Simulation summary

r2SCAN+rVV10 predicts that a neutral missing Ag atom in Ag6BiSbS8 (#111) has a change in total supercell magnetisation on introducing a vacancy of 0.00 μ_B.

r2SCAN gives SrCa3Ni13 (R3m) a ρ of 6.26 g/cm³, a formation energy with respect to competing phases of 93 meV atom⁻¹, an atomisation energy per atom of 4.03 eV atom⁻¹ and a N(E_F) of 0.72 per eV per atom.

r2SCAN+rVV10 predicts that a (11-20)-oriented surface of wurtzite beryllium telluride has a surface energy σ of 0.54 J/m^2.

r2SCAN+U predicts that Ga3CrO6 (#11) has a K_0 of 184 GPa.

HSEsol gives Na2SrGeS4 (#42) a magnetization M of 0.00 μB per atom.

r2SCAN gives Nb5AlSb3 (#193) an average volume per atom of 18.6 Å³/atom.

r2SCAN gives Y5TaWO12 (#5) a shear modulus of 76 GPa and an E of 198 GPa.

r2SCAN gives the (231) surface of Pt11Ge6 (Amm2) a surface energy σ of 1.25 J/m^2.